- Ba2PtAgN (P4/mmm): SOGGA formation energy -0.5 eV/atom
- BaS2O6 (No. 146): SevenNet-0+D3(BJ) (machine-learned potential) bulk modulus 10 GPa